{"formula": "α-cristobalite SiO2(101) with 4.9 single silanols per nm²", "case": "reaction OH* + EtOH → OEt* + H2O (surface group's replacement), 1.63 nm² cell", "xc": "r²SCAN+rVV10", "ΔZPE (adsorbed reactants → transition state) [eV]": -0.09, "ZPE correction to the TS energy (relative to separated reactants) [eV]": -0.02, "ZPE(adsorbed pre-reaction complex) − ZPE(separated reactants) [eV]": 0.07, "ΔE_ZPE of reaction, separated products minus separated reactants [eV]": -0.05}
{"formula": "H-terminated Ge(111) (one H per surface Ge atom)", "case": "etch step (*Ge)SiH2(OH) + HF(g) → *GeH + SiH2F(OH)(g) (HF breaking the last Si-Ge back bond), lateral cell size: 1.25 nm²", "xc": "r²SCAN+rVV10", "ZPE correction to Ea (adsorbed state → TS) [eV]": -0.12, "zero-point energy correction to the TS energy with respect to the isolated reactants [eV]": -0.03, "zero-point energy term in the adsorption energy of the pre-reaction complex [eV]": 0.08, "zero-point vibrational energy (ZPVE) correction to the reaction energy, with reactants and products at infinite separation [eV]": 0.01}